We ran r²SCAN on Cu12Co2Te13 (P1, No. 1) and found that its density is 6.21 g/cm³, its energy above competing phases is 109 meV/atom, its cohesive energy is 3.17 eV/atom and its states at Fermi level is 0.35 per eV per atom.

We ran r²SCAN+rVV10 on Be3ZnPo4 (P3m1, No. 156) and found that its density is 7.27 g/cm³, its energy above competing phases is 25 meV/atom and its cohesive energy is 3.02 eV/atom.

We ran r²SCAN+rVV10 on Al2O (P-3m1, No. 164) and found that its density is 3.18 g/cm³, its energy above competing phases is 169 meV/atom, its cohesive energy is 5.15 eV/atom and its states at Fermi level is 0.31 per eV per atom.

When Zn3(AsO4)2 (P21/c, No. 14) is calculated with r²SCAN, the density is 4.58 g/cm³, the energy above competing phases is 6 meV/atom and the cohesive energy is 4.05 eV/atom. As measured, Zn3(AsO4)2 (phase not stated) has a density of 4.913 g/cm³ (288 K).

We ran r²SCAN on Y4C5 (Pbam, No. 55) and found that its density is 4.77 g/cm³, its energy above competing phases is 0 meV/atom, its cohesive energy is 6.53 eV/atom and its states at Fermi level is 0.35 per eV per atom.

We ran r²SCAN on CuHgBeGaTe4 (I-4) and found that its density is 6.36 g/cm³ and its cohesive energy is 2.81 eV/atom.

When RbHf5N6 (P63/mmc, No. 194) is calculated with r²SCAN, the density is 11.33 g/cm³, the energy above competing phases is 29 meV/atom, the cohesive energy is 6.82 eV/atom and the states at Fermi level is 0.16 per eV per atom.

When RbAgCuVTe4 (Ama2, No. 40) is calculated with r²SCAN, the density is 5.20 g/cm³, the energy above competing phases is 25 meV/atom and the cohesive energy is 3.17 eV/atom.

We ran r²SCAN on BaCa(O2)2 (P21/c) and found that its density is 4.57 g/cm³, its energy above competing phases is 28 meV/atom and its cohesive energy is 4.66 eV/atom.

When ThFe2Si (Cmcm) is calculated with r²SCAN+rVV10, the density is 8.97 g/cm³, the energy above competing phases is 142 meV/atom, the cohesive energy is 5.49 eV/atom and the states at Fermi level is 0.48 per eV per atom.

When CsAlAs2Se5 (P1, No. 1) is calculated with r²SCAN, the density is 4.11 g/cm³, the energy above competing phases is 20 meV/atom and the cohesive energy is 3.20 eV/atom.

We ran r²SCAN on Au2Ir3Te9 (Cmcm, No. 63) and found that its density is 9.81 g/cm³, its energy above competing phases is 150 meV/atom, its cohesive energy is 3.60 eV/atom and its states at Fermi level is 0.37 per eV per atom.

We ran r²SCAN on LaCuAl3 (I4mm) and found that its density is 4.80 g/cm³, its energy above competing phases is -31 meV/atom, its cohesive energy is 4.23 eV/atom and its states at Fermi level is 0.27 per eV per atom.

We ran r²SCAN on La2NiSi (P21/m) and found that its density is 6.27 g/cm³, its energy above competing phases is 10 meV/atom, its cohesive energy is 4.89 eV/atom and its states at Fermi level is 0.46 per eV per atom.

We ran r²SCAN on ThScAl (I4/mmm, No. 139) and found that its density is 6.47 g/cm³, its energy above competing phases is 71 meV/atom, its cohesive energy is 4.77 eV/atom and its states at Fermi level is 0.96 per eV per atom.

We ran r²SCAN on K2Mo3Te4 (Pm-3m) and found that its density is 5.03 g/cm³, its energy above competing phases is 140 meV/atom and its cohesive energy is 3.62 eV/atom.

When HfTi4Re3Cd2 (P4mm, No. 99) is calculated with r²SCAN+rVV10, the density is 11.30 g/cm³, the cohesive energy is 5.58 eV/atom and the states at Fermi level is 0.452 per eV per atom.

We ran LDA on Hf5Sb3 (I4/mcm) and found that its density is 12.67 g/cm³, its energy above competing phases is -14 meV/atom and its states at Fermi level is 0.56 per eV per atom.

When Tl8Ru8O27 (P-4m2) is calculated with r²SCAN, the density is 8.90 g/cm³, the energy above competing phases is -4 meV/atom and the cohesive energy is 4.40 eV/atom.

We ran r²SCAN on wolframite-type MgMoO4 (P2/c, No. 13) and found that its density is 4.69 g/cm³, its energy above competing phases is 6 meV/atom and its cohesive energy is 5.60 eV/atom.

When tetragonal In2S3 is calculated with HSE06, the density is 4.51 g/cm³ and the energy above competing phases is -40 meV/atom. Measurements on it find a density of 4.63 g/cm³ (β, 300 K).

We ran r²SCAN+rVV10 on Ba2CdTe3 (Pnma, No. 62) and found that its density is 5.70 g/cm³, its energy above competing phases is -7 meV/atom and its cohesive energy is 3.80 eV/atom.

We ran r²SCAN+rVV10 on YMgSiO4F (C2/c) and found that its density is 4.20 g/cm³, its energy above competing phases is -2 meV/atom and its cohesive energy is 6.48 eV/atom.

When Cu2Ni2Mo3O12 (Pnma) is calculated with r²SCAN+U, the density is 5.11 g/cm³ and the energy above competing phases is 28 meV/atom.